Calculations on a surface Ti atom (bonded to 5 O, and to N of the adsorbate; 1.0 Å below the adsorbate-free surface's top heavy atom) beside the adsorbed product of the step Hf(NMe2)4 → Hf(NMe2)3* + NMe2* on bare rutile TiO2(110) (coverage 0.87 per nm²) with r2SCAN ΔSCF on r2SCAN+rVV10 geometries (remark: its lab check passed, but had no case like this; its calibration, in a metal, may not carry over; the product may have lower forms; less sure, as electrons probably drifted into a level that the hole pulls down; less sure for a transition metal in a compound) yield a Ti 2p3/2 binding energy (referenced to the vacuum level of the adsorbate-free surface, calibrated to one measured line) of 463.24 eV.